DFT results

## PbPdCa (No. 62), after r2SCAN structural relaxation, unit cell with b < a < c
r2SCAN + Boltzmann transport with a constant relaxation time results
remark: this method missed its lab check on Hall coefficients for a constant mean free path
ordinary weak-field Hall coefficient at 295 K (negative if electron-like) (field along a): 0.135 ×10⁻¹⁰ m³/C
ordinary weak-field Hall coefficient at 295 K (negative if electron-like) (field along b): -4.17 ×10⁻¹⁰ m³/C
ordinary weak-field Hall coefficient at 295 K (negative if electron-like) (field along c): -4.38 ×10⁻¹⁰ m³/C
ordinary weak-field Hall coefficient at 295 K (negative if electron-like) (averaged over directions): -2.81 ×10⁻¹⁰ m³/C

## PdZrGe (No. 62), after r2SCAN structural relaxation, unit cell with b < a < c
PBEsol + Boltzmann transport with a constant relaxation time results
remark: the same calculation in r2SCAN missed its lab check on Hall coefficients for a constant mean free path; its Fermi surface is small, so slight doping could change this greatly
ordinary weak-field Hall coefficient at 295 K (negative if electron-like) (field along a): -215 ×10⁻¹⁰ m³/C
ordinary weak-field Hall coefficient at 295 K (negative if electron-like) (field along b): 73.3 ×10⁻¹⁰ m³/C
ordinary weak-field Hall coefficient at 295 K (negative if electron-like) (field along c): 56.1 ×10⁻¹⁰ m³/C
ordinary weak-field Hall coefficient at 295 K (negative if electron-like) (averaged over directions): -28.5 ×10⁻¹⁰ m³/C

## TiCu3 (Pmmn), r2SCAN structure, axes a < c < b
PBEsol + Boltzmann transport with a constant mean free path results
remark: the same calculation in r2SCAN missed its lab check; the mean Hall coefficient's sign depends on the scattering that is assumed; so anisotropic that a polycrystal's value can lie far from the mean
ordinary weak-field Hall coefficient at 295 K (negative if electron-like) (field along a): -0.339 ×10⁻¹⁰ m³/C
ordinary weak-field Hall coefficient at 295 K (negative if electron-like) (field along b): 1.06 ×10⁻¹⁰ m³/C
ordinary weak-field Hall coefficient at 295 K (negative if electron-like) (field along c): 1.23 ×10⁻¹⁰ m³/C
ordinary weak-field Hall coefficient at 295 K (negative if electron-like) (averaged over directions): 0.648 ×10⁻¹⁰ m³/C

## Ru2CaP2 (No. 139), r²SCAN geometry
HSE06 + Boltzmann transport with a constant relaxation time results
remark: the same calculation in r2SCAN missed its lab check on Hall coefficients for a constant mean free path
ordinary weak-field Hall coefficient at 295 K (negative if electron-like) (field along a): 3.35 ×10⁻¹⁰ m³/C
ordinary weak-field Hall coefficient at 295 K (negative if electron-like) (field along c): -2.00 ×10⁻¹⁰ m³/C
ordinary weak-field Hall coefficient at 295 K (negative if electron-like) (averaged over directions): 1.56 ×10⁻¹⁰ m³/C

## Pd2Y3 (No. 148), r²SCAN geometry
HSE06 + Boltzmann transport with a constant mean free path results
remark: the same calculation in r2SCAN missed its lab check; a lower, magnetic state may exist
ordinary weak-field Hall coefficient at 295 K (negative if electron-like) (field along a): -0.286 ×10⁻¹⁰ m³/C
ordinary weak-field Hall coefficient at 295 K (negative if electron-like) (field along c): -1.58 ×10⁻¹⁰ m³/C
ordinary weak-field Hall coefficient at 295 K (negative if electron-like) (averaged over directions): -0.717 ×10⁻¹⁰ m³/C

## BaIrIn4 (Pmma), r2SCAN structure, axes b < c < a
HSE06 + Boltzmann transport with a constant mean free path results
remark: the same calculation in r2SCAN missed its lab check
ordinary weak-field Hall coefficient at 295 K (negative if electron-like) (field along a): 7.78 ×10⁻¹⁰ m³/C
ordinary weak-field Hall coefficient at 295 K (negative if electron-like) (field along b): 14.4 ×10⁻¹⁰ m³/C
ordinary weak-field Hall coefficient at 295 K (negative if electron-like) (field along c): 9.52 ×10⁻¹⁰ m³/C
ordinary weak-field Hall coefficient at 295 K (negative if electron-like) (averaged over directions): 10.6 ×10⁻¹⁰ m³/C

## face-centered cubic lead, r²SCAN geometry
r2SCAN + SOC + Boltzmann transport with a constant mean free path results
remark: the same calculation in r2SCAN missed its lab check; the mean Hall coefficient's sign depends on the scattering that is assumed
ordinary weak-field Hall coefficient at 295 K (negative if electron-like): -0.399 ×10⁻¹⁰ m³/C

## CaPdIn2 (Cmcm), r2SCAN structure, axes a < c < b
HSE06 + Boltzmann transport with a constant relaxation time results
remark: the same calculation in r2SCAN missed its lab check on Hall coefficients for a constant mean free path; a component's sign depends on the scattering that is assumed
ordinary weak-field Hall coefficient at 295 K (negative if electron-like) (field along a): -0.771 ×10⁻¹⁰ m³/C
ordinary weak-field Hall coefficient at 295 K (negative if electron-like) (field along b): 2.44 ×10⁻¹⁰ m³/C
ordinary weak-field Hall coefficient at 295 K (negative if electron-like) (field along c): 1.39 ×10⁻¹⁰ m³/C
ordinary weak-field Hall coefficient at 295 K (negative if electron-like) (averaged over directions): 1.02 ×10⁻¹⁰ m³/C

## IrLuGe (No. 62), after r2SCAN structural relaxation, unit cell with b < a < c
r2SCAN + SOC + Boltzmann transport with a constant mean free path results
remark: the same calculation in r2SCAN missed its lab check; the mean Hall coefficient's sign depends on the scattering that is assumed
ordinary weak-field Hall coefficient at 295 K (negative if electron-like) (field along a): 8.57 ×10⁻¹⁰ m³/C
ordinary weak-field Hall coefficient at 295 K (negative if electron-like) (field along b): 2.95 ×10⁻¹⁰ m³/C
ordinary weak-field Hall coefficient at 295 K (negative if electron-like) (field along c): -15.2 ×10⁻¹⁰ m³/C
ordinary weak-field Hall coefficient at 295 K (negative if electron-like) (averaged over directions): -1.24 ×10⁻¹⁰ m³/C

## 6R-CaGe2 (R-3m), r2SCAN structure
PBEsol + Boltzmann transport with a constant mean free path results
remark: the same calculation in r2SCAN missed its lab check; the mean Hall coefficient's sign depends on the scattering that is assumed
ordinary weak-field Hall coefficient at 295 K (negative if electron-like) (field along a): -26.2 ×10⁻¹⁰ m³/C
ordinary weak-field Hall coefficient at 295 K (negative if electron-like) (field along c): -37.4 ×10⁻¹⁰ m³/C
ordinary weak-field Hall coefficient at 295 K (negative if electron-like) (averaged over directions): -29.9 ×10⁻¹⁰ m³/C

## PdScGe (No. 189), r²SCAN geometry
r2SCAN + Boltzmann transport with a constant mean free path results
remark: this method missed its lab check; the bands' parts of the mean Hall coefficient nearly cancel, so unequal scattering could change even its sign
ordinary weak-field Hall coefficient at 295 K (negative if electron-like) (field along a): 0.572 ×10⁻¹⁰ m³/C
ordinary weak-field Hall coefficient at 295 K (negative if electron-like) (field along c): 0.405 ×10⁻¹⁰ m³/C
ordinary weak-field Hall coefficient at 295 K (negative if electron-like) (averaged over directions): 0.516 ×10⁻¹⁰ m³/C

## Ru2SrP2 (No. 139), r²SCAN geometry
LAK + Boltzmann transport with a constant relaxation time results
remark: the same calculation in r2SCAN missed its lab check on Hall coefficients for a constant mean free path
ordinary weak-field Hall coefficient at 295 K (negative if electron-like) (field along a): 4.46 ×10⁻¹⁰ m³/C
ordinary weak-field Hall coefficient at 295 K (negative if electron-like) (field along c): -6.11 ×10⁻¹⁰ m³/C
ordinary weak-field Hall coefficient at 295 K (negative if electron-like) (averaged over directions): 0.933 ×10⁻¹⁰ m³/C

## Zn11Y3 (No. 71), r2SCAN-optimized geometry with lattice parameters a < b < c
PBEsol + Boltzmann transport with a constant relaxation time results
remark: the same calculation in r2SCAN missed its lab check on Hall coefficients for a constant mean free path; a component's sign depends on the scattering that is assumed
ordinary weak-field Hall coefficient at 295 K (negative if electron-like) (field along a): 2.04 ×10⁻¹⁰ m³/C
ordinary weak-field Hall coefficient at 295 K (negative if electron-like) (field along b): 0.371 ×10⁻¹⁰ m³/C
ordinary weak-field Hall coefficient at 295 K (negative if electron-like) (field along c): 2.46 ×10⁻¹⁰ m³/C
ordinary weak-field Hall coefficient at 295 K (negative if electron-like) (averaged over directions): 1.62 ×10⁻¹⁰ m³/C

## Chevrel phase Mo6LuS8, r²SCAN geometry
r2SCAN + SOC + Boltzmann transport with a constant relaxation time results
remark: the same calculation in r2SCAN missed its lab check on Hall coefficients for a constant mean free path; so anisotropic that a polycrystal's value can lie far from the mean
ordinary weak-field Hall coefficient at 295 K (negative if electron-like) (field along a): 14.1 ×10⁻¹⁰ m³/C
ordinary weak-field Hall coefficient at 295 K (negative if electron-like) (field along c): 39.4 ×10⁻¹⁰ m³/C
ordinary weak-field Hall coefficient at 295 K (negative if electron-like) (averaged over directions): 22.5 ×10⁻¹⁰ m³/C

## antiperovskite AlLa3N (No. 221), r²SCAN geometry
HSE06 + Boltzmann transport with a constant mean free path results
remark: the same calculation in r2SCAN missed its lab check; without dispersion, so weakly bound layers or chains may lie too far apart
ordinary weak-field Hall coefficient at 295 K (negative if electron-like): -3.54 ×10⁻¹⁰ m³/C

## TiGeSb (No. 129), r²SCAN geometry
LAK + Boltzmann transport with a constant mean free path results
remark: the same calculation in r2SCAN missed its lab check; a component's sign depends on the scattering that is assumed; so anisotropic that a polycrystal's value can lie far from the mean
ordinary weak-field Hall coefficient at 295 K (negative if electron-like) (field along a): 3.31 ×10⁻¹⁰ m³/C
ordinary weak-field Hall coefficient at 295 K (negative if electron-like) (field along c): 3.48 ×10⁻¹⁰ m³/C
ordinary weak-field Hall coefficient at 295 K (negative if electron-like) (averaged over directions): 3.37 ×10⁻¹⁰ m³/C

## rock-salt scandium bismuthide (No. 225), r²SCAN geometry
LAK + Boltzmann transport with a constant relaxation time results
remark: the same calculation in r2SCAN missed its lab check on Hall coefficients for a constant mean free path; without dispersion, so weakly bound layers or chains may lie too far apart; the mean Hall coefficient's sign depends on the scattering that is assumed
ordinary weak-field Hall coefficient at 295 K (negative if electron-like): 11.8 ×10⁻¹⁰ m³/C

## LiRhSn4 (I4/mcm), r2SCAN structure
HSE06 + Boltzmann transport with a constant relaxation time results
remark: the same calculation in r2SCAN missed its lab check on Hall coefficients for a constant mean free path; a component's sign depends on the scattering that is assumed; may not be converged; so anisotropic that a polycrystal's value can lie far from the mean
ordinary weak-field Hall coefficient at 295 K (negative if electron-like) (field along a): 0.489 ×10⁻¹⁰ m³/C
ordinary weak-field Hall coefficient at 295 K (negative if electron-like) (field along c): 3.58 ×10⁻¹⁰ m³/C
ordinary weak-field Hall coefficient at 295 K (negative if electron-like) (averaged over directions): 1.52 ×10⁻¹⁰ m³/C

## L12 Ir3Ti (No. 221), r²SCAN geometry
HSE06 + Boltzmann transport with a constant mean free path results
remark: the same calculation in r2SCAN missed its lab check
ordinary weak-field Hall coefficient at 295 K (negative if electron-like): 2.04 ×10⁻¹⁰ m³/C

## PdGa5 (I4/mcm), r2SCAN structure
HSE06 + Boltzmann transport with a constant relaxation time results
remark: the same calculation in r2SCAN missed its lab check on Hall coefficients for a constant mean free path; so anisotropic that a polycrystal's value can lie far from the mean
ordinary weak-field Hall coefficient at 295 K (negative if electron-like) (field along a): 4.58 ×10⁻¹⁰ m³/C
ordinary weak-field Hall coefficient at 295 K (negative if electron-like) (field along c): 4.86 ×10⁻¹⁰ m³/C
ordinary weak-field Hall coefficient at 295 K (negative if electron-like) (averaged over directions): 4.67 ×10⁻¹⁰ m³/C

## chalcopyrite CuTlSe2, r²SCAN geometry
LAK + Boltzmann transport with a constant relaxation time results
remark: the same calculation in r2SCAN missed its lab check on Hall coefficients for a constant mean free path; its Fermi surface is small, so slight doping could change this greatly; it has a gap, or nearly one, in some functional, so may be no metal
ordinary weak-field Hall coefficient at 295 K (negative if electron-like) (field along a): -4560 ×10⁻¹⁰ m³/C
ordinary weak-field Hall coefficient at 295 K (negative if electron-like) (field along c): -5900 ×10⁻¹⁰ m³/C
ordinary weak-field Hall coefficient at 295 K (negative if electron-like) (averaged over directions): -5000 ×10⁻¹⁰ m³/C

## Bi5TiLa3 (No. 193), r²SCAN geometry
r2SCAN + SOC + Boltzmann transport with a constant mean free path results
remark: the same calculation in r2SCAN missed its lab check; without dispersion, so weakly bound layers or chains may lie too far apart; the mean Hall coefficient's sign depends on the scattering that is assumed; so anisotropic that a polycrystal's value can lie far from the mean
ordinary weak-field Hall coefficient at 295 K (negative if electron-like) (field along a): 6.35 ×10⁻¹⁰ m³/C
ordinary weak-field Hall coefficient at 295 K (negative if electron-like) (field along c): 2.40 ×10⁻¹⁰ m³/C
ordinary weak-field Hall coefficient at 295 K (negative if electron-like) (averaged over directions): 5.03 ×10⁻¹⁰ m³/C

## Nb2CP (P63/mmc), r2SCAN structure
LAK + Boltzmann transport with a constant relaxation time results
remark: the same calculation in r2SCAN missed its lab check on Hall coefficients for a constant mean free path
ordinary weak-field Hall coefficient at 295 K (negative if electron-like) (field along a): -2.94 ×10⁻¹⁰ m³/C
ordinary weak-field Hall coefficient at 295 K (negative if electron-like) (field along c): -1.61 ×10⁻¹⁰ m³/C
ordinary weak-field Hall coefficient at 295 K (negative if electron-like) (averaged over directions): -2.50 ×10⁻¹⁰ m³/C

## Ni12P5 (I4/m), r2SCAN structure
r2SCAN + Boltzmann transport with a constant mean free path results
remark: this method missed its lab check; the bands' parts of the mean Hall coefficient nearly cancel, so unequal scattering could change even its sign
ordinary weak-field Hall coefficient at 295 K (negative if electron-like) (field along a): 0.451 ×10⁻¹⁰ m³/C
ordinary weak-field Hall coefficient at 295 K (negative if electron-like) (field along c): 0.265 ×10⁻¹⁰ m³/C
ordinary weak-field Hall coefficient at 295 K (negative if electron-like) (averaged over directions): 0.389 ×10⁻¹⁰ m³/C

## Sc3As2 (No. 62), after r2SCAN structural relaxation, unit cell with b < a < c
HSE06 + Boltzmann transport with a constant relaxation time results
remark: the same calculation in r2SCAN missed its lab check on Hall coefficients for a constant mean free path; the mean Hall coefficient's sign depends on the scattering that is assumed; so anisotropic that a polycrystal's value can lie far from the mean
ordinary weak-field Hall coefficient at 295 K (negative if electron-like) (field along a): -1.26 ×10⁻¹⁰ m³/C
ordinary weak-field Hall coefficient at 295 K (negative if electron-like) (field along b): 13.8 ×10⁻¹⁰ m³/C
ordinary weak-field Hall coefficient at 295 K (negative if electron-like) (field along c): 0.003 ×10⁻¹⁰ m³/C
ordinary weak-field Hall coefficient at 295 K (negative if electron-like) (averaged over directions): 4.19 ×10⁻¹⁰ m³/C

## A7 phosphorus (No. 166), r²SCAN geometry
HSE06 + Boltzmann transport with a constant mean free path results
remark: the same calculation in r2SCAN missed its lab check; without dispersion, so weakly bound layers or chains may lie too far apart; the mean Hall coefficient's sign depends on the scattering that is assumed
ordinary weak-field Hall coefficient at 295 K (negative if electron-like) (field along a): -3.93 ×10⁻¹⁰ m³/C
ordinary weak-field Hall coefficient at 295 K (negative if electron-like) (field along c): -4.02 ×10⁻¹⁰ m³/C
ordinary weak-field Hall coefficient at 295 K (negative if electron-like) (averaged over directions): -3.96 ×10⁻¹⁰ m³/C

## OsMo2B2 (No. 58), structure optimized with r2SCAN, axes chosen so that b > a > c
r2SCAN + SOC + Boltzmann transport with a constant mean free path results
remark: the same calculation in r2SCAN missed its lab check
ordinary weak-field Hall coefficient at 295 K (negative if electron-like) (field along a): -1.14 ×10⁻¹⁰ m³/C
ordinary weak-field Hall coefficient at 295 K (negative if electron-like) (field along b): 0.973 ×10⁻¹⁰ m³/C
ordinary weak-field Hall coefficient at 295 K (negative if electron-like) (field along c): -0.469 ×10⁻¹⁰ m³/C
ordinary weak-field Hall coefficient at 295 K (negative if electron-like) (averaged over directions): -0.212 ×10⁻¹⁰ m³/C

## SnAgSc (No. 189), r²SCAN geometry
LAK + Boltzmann transport with a constant mean free path results
remark: the same calculation in r2SCAN missed its lab check; so anisotropic that a polycrystal's value can lie far from the mean
ordinary weak-field Hall coefficient at 295 K (negative if electron-like) (field along a): -17.5 ×10⁻¹⁰ m³/C
ordinary weak-field Hall coefficient at 295 K (negative if electron-like) (field along c): 47.3 ×10⁻¹⁰ m³/C
ordinary weak-field Hall coefficient at 295 K (negative if electron-like) (averaged over directions): 4.11 ×10⁻¹⁰ m³/C

## alpha-aluminum, r²SCAN geometry
PBEsol + Boltzmann transport with a constant relaxation time results
remark: the same calculation in r2SCAN missed its lab check on Hall coefficients for a constant mean free path
ordinary weak-field Hall coefficient at 295 K (negative if electron-like): -0.120 ×10⁻¹⁰ m³/C

## AuTi3H3 (No. 223), r²SCAN geometry
r2SCAN + SOC + Boltzmann transport with a constant relaxation time results
remark: the same calculation in r2SCAN missed its lab check on Hall coefficients for a constant mean free path
ordinary weak-field Hall coefficient at 295 K (negative if electron-like): 7.52 ×10⁻¹⁰ m³/C

## Pb3La5P (No. 193), r²SCAN geometry
PBEsol + Boltzmann transport with a constant mean free path results
remark: the same calculation in r2SCAN missed its lab check; its Fermi surface is small, so slight doping could change this greatly; the mean Hall coefficient's sign depends on the scattering that is assumed
ordinary weak-field Hall coefficient at 295 K (negative if electron-like) (field along a): -4.92 ×10⁻¹⁰ m³/C
ordinary weak-field Hall coefficient at 295 K (negative if electron-like) (field along c): -223 ×10⁻¹⁰ m³/C
ordinary weak-field Hall coefficient at 295 K (negative if electron-like) (averaged over directions): -77.5 ×10⁻¹⁰ m³/C

## Sn2La (No. 65), r2SCAN cell and atomic positions, with b > c > a
r2SCAN + Boltzmann transport with a constant mean free path results
remark: this method missed its lab check
ordinary weak-field Hall coefficient at 295 K (negative if electron-like) (field along a): 8.07 ×10⁻¹⁰ m³/C
ordinary weak-field Hall coefficient at 295 K (negative if electron-like) (field along b): -4.19 ×10⁻¹⁰ m³/C
ordinary weak-field Hall coefficient at 295 K (negative if electron-like) (field along c): 1.99 ×10⁻¹⁰ m³/C
ordinary weak-field Hall coefficient at 295 K (negative if electron-like) (averaged over directions): 1.96 ×10⁻¹⁰ m³/C